First-principles data

With DFT (r2SCAN), we obtain for orthorhombic MnCoGe a theoretical density of 7.95 g/cm3, an E_hull (compound itself excluded from the hull) of 22 meV per atom, an atomization energy per atom of 4.15 eV/atom and a Fermi-level density of states of 0.16 per eV per atom.
With DFT (r2SCAN), we obtain for Ti2Sn (P63/mmc) a theoretical density of 6.52 g/cm3, an E_hull (compound itself excluded from the hull) of 13 meV per atom, an atomization energy per atom of 4.58 eV/atom and a Fermi-level density of states of 0.26 per eV per atom.
Calculations on Bi3TeSe3 (P21/m) with r2SCAN+rVV10 yield a theoretical density of 7.29 g/cm3, an E_hull (compound itself excluded from the hull) of 116 meV per atom, an atomization energy per atom of 2.87 eV/atom and a Fermi-level density of states of 0.36 per eV per atom.
With DFT (r2SCAN), we obtain for SrHf(PO4)2 (C2/m) a theoretical density of 4.55 g/cm3, an E_hull (compound itself excluded from the hull) of 9 meV per atom and an atomization energy per atom of 6.22 eV/atom.
With r2SCAN+rVV10, we obtain for RaAg2BiSb (P4/nmm) a theoretical density of 8.98 g/cm3, an E_hull (compound itself excluded from the hull) of -12 meV per atom, an atomization energy per atom of 3.18 eV/atom and a Fermi-level density of states of 0.31 per eV per atom.
With DFT (r2SCAN), we obtain for RhRuO4 (Cmmm) a theoretical density of 7.13 g/cm3, an E_hull (compound itself excluded from the hull) of -9 meV per atom, an atomization energy per atom of 4.95 eV/atom and a Fermi-level density of states of 0.24 per eV per atom.
With r2SCAN+rVV10, we obtain for Na2Ni(C3H2O3N3)4·6H2O (P-1) a theoretical density of 2.07 g/cm3, an E_hull (compound itself excluded from the hull) of 21 meV per atom and an atomization energy per atom of 4.80 eV/atom.
With DFT (r2SCAN), we obtain for BaHfSi3O9 (P-6c2) a theoretical density of 4.54 g/cm3, an E_hull (compound itself excluded from the hull) of -20 meV per atom and an atomization energy per atom of 6.74 eV/atom.
Calculations on Ti2W2C3 (R-3m) with DFT (r2SCAN) yield a theoretical density of 10.71 g/cm3, an E_hull (compound itself excluded from the hull) of 15 meV per atom, an atomization energy per atom of 7.50 eV/atom and a Fermi-level density of states of 0.37 per eV per atom.
With DFT (r2SCAN), we obtain for Ag5In2 (Cccm) a theoretical density of 9.52 g/cm3, an E_hull (compound itself excluded from the hull) of 22 meV per atom, an atomization energy per atom of 2.77 eV/atom and a Fermi-level density of states of 0.31 per eV per atom.
Calculations on N6SO2 (C2/c) with r2SCAN+rVV10 yield a theoretical density of 1.94 g/cm3, an E_hull (compound itself excluded from the hull) of 554 meV per atom and an atomization energy per atom of 4.00 eV/atom.
With DFT (r2SCAN), we obtain for ZrNiAl (P-62m) a theoretical density of 6.19 g/cm3, an E_hull (compound itself excluded from the hull) of -60 meV per atom, an atomization energy per atom of 5.32 eV/atom and a Fermi-level density of states of 0.37 per eV per atom.
Calculations on SrMg2Au (Cmcm) with DFT (r2SCAN) yield a theoretical density of 5.28 g/cm3, an E_hull (compound itself excluded from the hull) of -10 meV per atom, an atomization energy per atom of 2.66 eV/atom and a Fermi-level density of states of 0.51 per eV per atom.
With DFT (r2SCAN), we obtain for chalcopyrite BeGeAs2 a theoretical density of 4.85 g/cm3, an E_hull (compound itself excluded from the hull) of -65 meV per atom and an atomization energy per atom of 3.59 eV/atom.
Calculations on LiBaYO3 (Cmcm) with r2SCAN+rVV10 yield a theoretical density of 5.38 g/cm3, an E_hull (compound itself excluded from the hull) of -11 meV per atom and an atomization energy per atom of 5.90 eV/atom.
Calculations on CaAg2Bi2 (P4/nmm) with r2SCAN+rVV10 yield a theoretical density of 8.28 g/cm3, an E_hull (compound itself excluded from the hull) of 128 meV per atom, an atomization energy per atom of 2.99 eV/atom and a Fermi-level density of states of 0.23 per eV per atom.
With DFT (r2SCAN), we obtain for ThFeAl4 (Pmma) a theoretical density of 6.18 g/cm3, an E_hull (compound itself excluded from the hull) of 25 meV per atom, an atomization energy per atom of 4.53 eV/atom and a Fermi-level density of states of 0.22 per eV per atom.
With DFT (r2SCAN), we obtain for HgMoO4 (mercury(II) molybdate) (C2/c) a theoretical density of 7.24 g/cm3, an E_hull (compound itself excluded from the hull) of -63 meV per atom and an atomization energy per atom of 4.49 eV/atom.
With DFT (r2SCAN), we obtain for Fe3NiSi (C2/m) a theoretical density of 7.50 g/cm3, an E_hull (compound itself excluded from the hull) of 29 meV per atom, an atomization energy per atom of 4.89 eV/atom and a Fermi-level density of states of 0.47 per eV per atom.
With DFT (r2SCAN), we obtain for SrNiAl4 (Pmma) a theoretical density of 3.69 g/cm3, an E_hull (compound itself excluded from the hull) of 15 meV per atom, an atomization energy per atom of 3.89 eV/atom and a Fermi-level density of states of 0.27 per eV per atom.
With DFT (r2SCAN), we obtain for NaGdCu2P2 (P-3m1) a theoretical density of 5.66 g/cm3, an E_hull (compound itself excluded from the hull) of -23 meV per atom, an atomization energy per atom of 4.12 eV/atom and a Fermi-level density of states of 0.10 per eV per atom.
Calculations on PbTi2O6 (Pbcn) with DFT (r2SCAN) yield a theoretical density of 6.54 g/cm3, an E_hull (compound itself excluded from the hull) of 13 meV per atom and an atomization energy per atom of 5.77 eV/atom.
Calculations on Gd2CoGa4Ge2 (I4/mmm) with DFT (r2SCAN) yield a theoretical density of 7.88 g/cm3, an E_hull (compound itself excluded from the hull) of -16 meV per atom, an atomization energy per atom of 4.12 eV/atom and a Fermi-level density of states of 0.24 per eV per atom.
Calculations on AgTe5 (Cmcm) with r2SCAN+D4 yield a theoretical density of 7.01 g/cm3, an E_hull (compound itself excluded from the hull) of 28 meV per atom and a Fermi-level density of states of 0.53 per eV per atom.
With DFT (r2SCAN), we obtain for Re2C (P63/mmc) a theoretical density of 18.48 g/cm3, an E_hull (compound itself excluded from the hull) of -30 meV per atom, an atomization energy per atom of 7.65 eV/atom and a Fermi-level density of states of 0.24 per eV per atom.
With DFT (r2SCAN), we obtain for Tm4Ga3Si (Pmm2) a theoretical density of 8.60 g/cm3, an E_hull (compound itself excluded from the hull) of 2 meV per atom and a Fermi-level density of states of 0.53 per eV per atom.
With DFT (r2SCAN), we obtain for La10MgGa9O30 (P-1) a theoretical density of 7.07 g/cm3, an E_hull (compound itself excluded from the hull) of 19 meV per atom, an atomization energy per atom of 5.99 eV/atom and a Fermi-level density of states of 0.35 per eV per atom.
With r2SCAN+rVV10, we obtain for MgCd4O5 (P3m1) a theoretical density of 6.03 g/cm3, an E_hull (compound itself excluded from the hull) of 150 meV per atom and an atomization energy per atom of 3.63 eV/atom.
Calculations on Nb5Mo (P4/mmm) with r2SCAN+rVV10 yield a theoretical density of 8.92 g/cm3, an E_hull (compound itself excluded from the hull) of 6 meV per atom, an atomization energy per atom of 6.69 eV/atom and a Fermi-level density of states of 1.09 per eV per atom.
With DFT (r2SCAN), we obtain for Mg31Ru32GaP32 (Cm) a theoretical density of 6.00 g/cm3, an E_hull (compound itself excluded from the hull) of 11 meV per atom, an atomization energy per atom of 4.49 eV/atom and a Fermi-level density of states of 0.39 per eV per atom.
With r2SCAN+rVV10, we obtain for Li6Ag2Sn (R-3m) a theoretical density of 4.23 g/cm3, an E_hull (compound itself excluded from the hull) of 46 meV per atom, an atomization energy per atom of 2.41 eV/atom and a Fermi-level density of states of 0.38 per eV per atom.
With DFT (r2SCAN), we obtain for Na2O2 (P-62m) a theoretical density of 2.67 g/cm3 and an atomization energy per atom of 3.16 eV/atom. In experiments on Na2O2 (P-62m), the density is 2.55 g/cm³ (hexagonal).